Compound; Space group; System; Theory; Remark; Result
W2ReGa; P4/nmm; (001) surface; the study of adsorption in HSE06+D4 (starting from r2SCAN's structures); -; ΔE_ads of H (HSE06-D4) -0.73 eV
CaAgTlIn; Pmma; (001) surface; the study of adsorption in HSE06+D4 (starting from r2SCAN's structures); -; "ΔE_ads of H (HSE06-D4) 0.23 eV; ΔE_ads(CO) at the HSE06-D4 level -0.65 eV; HSE06-D4 adsorption energy of H relative to that of CO 0.88 eV"
Hf4Si3As5(001) slab; P-42m; -; the study of adsorption in HSE06+D4 (starting from r2SCAN's structures); -; "ΔE_ads of H (HSE06-D4) -0.49 eV; ΔE_ads(OH) at the HSE06-D4 level 0.12 eV; HSE06-D4 adsorption energy of H relative to that of OH -0.61 eV"
YAu3Zn2(012) slab; Pmmn; -; the study of adsorption in HSE06+D4 (starting from r2SCAN's structures); -; "ΔE_ads of H (HSE06-D4) -0.40 eV; ΔE_ads(CO) at the HSE06-D4 level -0.88 eV; HSE06-D4 adsorption energy of H relative to that of CO 0.48 eV"
Ga2SiO5; Pnnm; (100) surface; the study of adsorption in HSE06+D4 (starting from r2SCAN's structures); -; ΔE_ads of H (HSE06-D4) -0.69 eV
NiB(110) slab; I4_1/amd; -; the study of adsorption in HSE06+D4 (starting from r2SCAN's structures); -; "ΔE_ads of H (HSE06-D4) -0.50 eV; ΔE_ads(CO) at the HSE06-D4 level -1.39 eV; HSE06-D4 adsorption energy of H relative to that of CO 0.90 eV"
ScAu3Zn2(0001) slab; P-3m1; -; the study of adsorption in HSE06+D4 (starting from r2SCAN's structures); -; "ΔE_ads of H (HSE06-D4) -0.08 eV; ΔE_ads(CO) at the HSE06-D4 level -0.65 eV; HSE06-D4 adsorption energy of H relative to that of CO 0.57 eV"
α-Ga2O3(0001) slab; -; -; the study of adsorption in HSE06+D4 (starting from r2SCAN's structures); -; ΔE_ads of H (HSE06-D4) 0.48 eV
OsPd11Au4Sn16(10-10) slab; P-3m1; -; the study of adsorption in HSE06+D4 (starting from r2SCAN's structures); -; "ΔE_ads of H (HSE06-D4) -0.76 eV; ΔE_ads of S (HSE06-D4) -1.24 eV; HSE06+D4 adsorption energy difference (H minus S) 0.47 eV"
CaCu3Al2; Pnma; (101) surface; the study of adsorption in HSE06+D4 (starting from r2SCAN's structures); -; "ΔE_ads of H (HSE06-D4) -0.74 eV; ΔE_ads of N (HSE06-D4) -0.85 eV; HSE06+D4 adsorption energy difference (H minus N) 0.11 eV"
CuInS2; Cm; (010) surface; the study of adsorption in HSE06+D4 (starting from r2SCAN's structures); at this coverage; ΔE_ads of H (HSE06-D4) 0.32 eV
Ni4CuGa3(110) slab; Im-3m; -; the study of adsorption in HSE06+D4 (starting from r2SCAN's structures); -; "ΔE_ads of H (HSE06-D4) -0.72 eV; ΔE_ads(CH3) at the HSE06-D4 level 0.44 eV; HSE06-D4 adsorption energy of H relative to that of CH3 -1.15 eV"
Sr3Bi3O7; P21/m; (100) surface, slab: large; the study of adsorption in HSE06+D4 (starting from r2SCAN's structures); -; ΔE_ads of H (HSE06-D4) 0.19 eV
Ca2Mg7NiTe9; R3m; (11-20) surface; the study of adsorption in HSE06+D4 (starting from r2SCAN+rVV10's structures); -; ΔE_ads of H (HSE06-D4) -0.87 eV
VGaAl2(112) slab; I4/mmm; -; the study of adsorption in HSE06+D4 (starting from r2SCAN+rVV10's structures); -; ΔE_ads of H (HSE06-D4) -0.60 eV
ZrTa2N4(023) slab; Cmcm; -; the study of adsorption in HSE06+D4 (starting from r2SCAN's structures); -; ΔE_ads of H (HSE06-D4) -1.26 eV
K2VSbSe2S3(011) slab; P2_1/m; slab: large; the study of adsorption in HSE06+D4 (starting from r2SCAN+rVV10's structures); -; ΔE_ads of H (HSE06-D4) -0.21 eV
Hf2SnN MAX phase; P63/mmc; (0001) surface; the study of adsorption in HSE06+D4 (starting from r2SCAN's structures); -; "ΔE_ads of H (HSE06-D4) -1.58 eV; ΔE_ads of N (HSE06-D4) -3.22 eV; HSE06+D4 adsorption energy difference (H minus N) 1.65 eV"
Zr2NiGe2PS(001) slab; P4/nmm; -; the study of adsorption in HSE06+D4 (starting from r2SCAN's structures); -; "ΔE_ads of H (HSE06-D4) 0.79 eV; ΔE_ads(CO) at the HSE06-D4 level -0.60 eV; HSE06-D4 adsorption energy of H relative to that of CO 1.39 eV"
V3AuB5(0001) slab; P-3m1; -; the study of adsorption in HSE06+D4 (starting from r2SCAN's structures); -; "ΔE_ads of H (HSE06-D4) 0.17 eV; ΔE_ads(CO) at the HSE06-D4 level -0.62 eV; HSE06-D4 adsorption energy of H relative to that of CO 0.79 eV"
Sc9Hf11C4N16(001) slab; C2/m; -; the study of adsorption in HSE06+D4 (starting from r2SCAN's structures); -; ΔE_ads of H (HSE06-D4) 0.33 eV
Ba3Pb2O3(001) slab; I4/mmm; -; the study of adsorption in HSE06+D4 (starting from r2SCAN+rVV10's structures); on one of two sides that nearly tie; ΔE_ads of H (HSE06-D4) 0.62 eV
NaCl-type ThP(100) slab; -; -; the study of adsorption in HSE06+D4 (starting from r2SCAN's structures); -; "ΔE_ads of H (HSE06-D4) 0.24 eV; ΔE_ads(CO) at the HSE06-D4 level -0.60 eV; HSE06-D4 adsorption energy of H relative to that of CO 0.84 eV"
chalcopyrite MgSiAs2(110) slab; I-42d; slab: large; the study of adsorption in HSE06+D4 (starting from r2SCAN's structures); -; ΔE_ads of H (HSE06-D4) 0.03 eV